Q: What does DFT (r2SCAN) give for Al diffusion along the coincidence interface of Mo(110) with β-Si3N4(0001) (matched at 15:2 surface cells, rotated by 19.5°, Si3N4 strained by 3.6% and 1.5%) (remark: this method missed its lab check; an idealized interface)?
A: The energy of substitutional Al above the most favourable Al configuration there is 0.00 eV, the ΔE(Al_Mo–V_Mo) vs. the lowest-energy Al configuration there is 0.95 eV and the interstitial or interstitialcy Al defect energy, with the most stable Al state there as zero is 0.85 eV.